{"formula": "AuAlS2", "sg": "#166", "xc": "r2SCAN meta-GGA", "wavenumber of the highest-lying longitudinal polar phonon [cm⁻¹]": 504}
{"formula": "AlIrF6", "sg": "#148", "xc": "r2SCAN meta-GGA", "wavenumber of the highest-lying longitudinal polar phonon [cm⁻¹]": 732}
{"formula": "BeGeAsP", "sg": "#24", "xc": "r2SCAN meta-GGA", "wavenumber of the highest-lying longitudinal polar phonon [cm⁻¹]": 581}
{"formula": "NaTmGeO4", "sg": "Pnma", "xc": "r2SCAN meta-GGA", "wavenumber of the highest-lying longitudinal polar phonon [cm⁻¹]": 863}
{"formula": "TaRhSn", "sg": "#216", "xc": "r2SCAN meta-GGA", "wavenumber of the highest-lying longitudinal polar phonon [cm⁻¹]": 260}
{"formula": "Mo3Te2Se4", "sg": "P-6m2", "xc": "r2SCAN and r2SCAN+rVV10", "wavenumber of the highest-lying longitudinal polar phonon [cm⁻¹]": 347}
{"formula": "Co(IO3)2", "sg": "#4", "xc": "r2SCAN and HSE06", "wavenumber of the highest-lying longitudinal polar phonon [cm⁻¹]": 806}
{"formula": "SrPd(SeO3)2", "sg": "#15", "xc": "r2SCAN meta-GGA", "wavenumber of the highest-lying longitudinal polar phonon [cm⁻¹]": 862}